Simulation summary

amorphous zirconia–Co3Hf interface / r2SCAN with HSE06 band edges (remark: a learned potential made the glass; doubtful) / φBp 3.905 eV
tetragonal Hf3Si2 (100) on a tetragonal zirconia (001) substrate / r2SCAN+rVV10 / d_min (film–substrate) 1.99 Å / interface dipole (ID) -0.19 eV